Within r2SCAN+rVV10, the reaction SiH3CH3(g) → SiH2CH3* + H* (dissociative adsorption) at the two atoms of the upper terrace's last dimer (bare Si and bare Si) on clean, stepped (001) surface of silicon (2×1, SB steps, rebonded edge) (4.73 nm² cell) (remark: the steps were kept buckled, though a level form with spins is lower in some methods) is found to have a Si-Si bond length of the newly formed bond in the product of 2.34 Å and a d_H-Si (new bond, final state) of 1.49 Å.
The reaction Si-H* + Si2Cl6 → Si-Si(SiCl3)Cl2* + HCl (ligand exchange on a hydrogen-ended surface; SiCl3 = trichlorosilyl) on 4H-SiC(0001), with one H on each top Si atom (0.98 nm² cell) was studied in r2SCAN+rVV10 (remark: on the hexagonally stacked one of this polytype's two terraces), where its length of the new Si-Si bond in the product equals 2.52 Å.
Within r2SCAN+rVV10, the reaction SiHCl3(g) → SiHCl2* + Cl* (dissociative adsorption; the two halves go to facing atoms of two dimer rows) at whichever two nearby dimer atoms give the lowest path (bare Si and bare Si) on clean Ge(001)-(2×1) with a top layer of Si (2.56 nm² cell) is found to have a Si-Si bond length of the newly formed bond in the product of 2.33 Å and a d_Cl-Si (new bond, final state) of 2.10 Å.
The reaction Si2H6(g) → Si2H5* + H* (dissociative adsorption) at the two atoms of one dimer (bare Si and bare Si) on clean Si(001)-2×1, with one P atom just under the site (2.36 nm² cell) was studied in r2SCAN+rVV10, where its Si-Si bond length of the newly formed bond in the product equals 2.34 Å and its d_H-Si (new bond, final state) equals 1.49 Å.